First-principles data

C6Si5Sn [P3m1, #156], -2.4% biaxial (0001) strain at constant perpendicular cell length by GFN1-xTB (tight binding) -> computed Eg 1.7 eV
ordered SeIBr0.75Cl0.25 [P1, #1] by rVV10 -> E_f -0.3 eV per atom
S5SeSr6 [C2/m, #12] by RS-DDH -> computed Eg 3.9 eV
Pb5S4Te [P3m1] by DFT-PBEsol (remark: doubtful) -> electron band mass 0.33 m₀
BBiSi2 [I-42d, #122] by DFT-PBEsol -> average DOS within approximately ±0.2 eV of the Fermi level 0.166 states/eV per atom, shear modulus (VRH average) 50.49 GPa, VRH Young's modulus 127.3 GPa, stiffness matrix element C11 146.4 GPa, stiffness matrix element C12 54.65 GPa, stiffness matrix element C13 66.87 GPa
As4BeSn2Zn [I-4, #82], with the lattice vectors of BeCdSn2As4 by DFT-HSE06 -> computed Eg 0.9 eV
BaCoIrO6 [P312] by PET-OMat-S (machine-learned potential) -> B0 92 GPa
CaHfIrAl [F-43m] by DFT (LDA) -> computed Eg 1.0 eV
Ca2HfZrSb2P2 [P2/m] by DFT-HSE06 -> volume per atom 25 Å³/atom
AuSO4 (gold(II) sulfate) [I-4, #82] by MACE-MPA-0 (machine-learned potential) -> stiffness matrix element C11 -35.57 GPa, stiffness matrix element C12 149.7 GPa, stiffness matrix element C13 22.23 GPa, stiffness matrix element C33 41.23 GPa, stiffness matrix element C44 17.07 GPa
PdS4Se2Ta2 [C2/m, #12] by rVV10 -> lowest zone-center optical phonon frequency (negative if imaginary) 60.98 cm-1
AlCuLiSc [F-43m, #216] by DFT-r2SCAN (remark: without LO-TO splitting) -> highest-frequency Γ mode without LO–TO splitting 422 cm-1
Hf2Nb2CN3 [P4/mmm] by SevenNet-0 (machine-learned potential) -> lowest zone-center optical phonon frequency (negative if imaginary) -89.19 cm-1
Y2Au2Ga [Cmmm] by DFT-HSE06 -> computed Eg 0.0 eV
trigonal dilithium hexafluorozirconate by DFT-PBEsol -> E_f -3.4 eV per atom
Ag2CdGeSe2Te2 [Fmm2, #42] by PET-MAD-S 1.6 (machine-learned potential) -> lowest zone-center optical phonon frequency (negative if imaginary) 26.20 cm-1, κl,avg (300 K) 0.818 W/(m·K), average κL at 300 K (isotopically pure) 0.821 W/(m·K)